Within r2SCAN+rVV10, a substrate-free Hf0.5Zr0.5O2 film with a thickness of 8 cation layers, cut parallel to the (010) plane of the polar Pca21 crystal (polar along c, Hf and Zr ordered in alternate layers, after adsorption of 2 H2O on each face of the 27 Å² cell) (remark: not checked against measurements) is found to have a relative energy ΔE taking the bulk m-phase (P21/c) and isolated H2O at 0 K as zero of 18.9 meV per cation and an energy of the parent bulk crystal relative to the bulk monoclinic (P21/c) phase of 38.7 meV per cation.